DFT results

With r2SCAN ΔSCF on r2SCAN+rVV10 geometries, we obtain for a surface Mo atom (bonded to O and 10 Mo, and to O of the adsorbate; 1.1 Å below the adsorbate-free surface's top heavy atom) beside intact adsorbed acetic acid on (110) surface of molybdenum with a 2×1 superstructure of oxygen in threefold hollows at half-monolayer coverage (coverage 0.89 per nm²) a Mo 3d5/2 core-level binding energy (CLBE, Fermi-level reference, aligned to one measured peak) of 228.19 eV, an EB(Mo 3d5/2) − EB(substrate Mo 3d5/2) of 0.30 eV, an initial-state contribution to the Mo 3d5/2 core-level shift relative to the substrate peak of 0.44 eV and a final-state contribution to the Mo 3d5/2 core-level shift relative to the substrate peak of -0.14 eV.